First-principles data

Formula	System	Functional	Remark	E_sub (Hf replacing Zr, solid Hf and Zr as references) [eV]	Impurity segregation energy, E(this site) − E(same site type 4.6 Å deep) [eV]
substitutional Hf at the Zr site 4.3 Å below the Si-terminated ZrSi2(021) surface	axes c < a < b	RPBE on rescaled rev-vdW-DF2 geometries	the same calculation in rev-vdW-DF2 missed its lab check on pure metals	0.28	0.01